Calculated properties

compound	symmetry	case	theory	result
CuNbMo2Se6	Pm	-	r2SCAN+rVV10	crystallographic density Dx 6.90 g/cc; formation energy with respect to competing phases 27 meV/atom; cohesive energy Ec 4.65 eV atom⁻¹
monoclinic Bi4B6O15	C2/c, monoclinic	(001) slab	r2SCAN	specific surface energy 0.37 J/m²
trigonal Al2TaSe4	P-3m1, trigonal	-	r2SCAN+rVV10	magnetic moment 0.00 μB per atom
HfGe(PO4)2	C2	-	HSE06	mean atomic volume 18.1 Å3/atom
triclinic Sr2MoO5	P1, triclinic	-	HSE06	heat of formation -2.58 eV atom⁻¹
LiInS2	Pna21	-	r2SCAN+rVV10	bulk modulus B0 42 GPa
orthorhombic GaSiHS	Pnma, orthorhombic	-	r2SCAN	shear modulus of elasticity 25 GPa; tensile modulus 58 GPa
W4CoNi4Pt3	Pmm2	-	r2SCAN	bulk modulus B0 281 GPa